Calculated properties

When tetragonal Zn$_{5}$Ni$_{4}$Fe (No. 123) is calculated with r²SCAN, the average QTAIM charge of Fe is 0.13 e, the average QTAIM charge of Ni is -0.23 e and the average QTAIM charge of Zn is 0.16 e.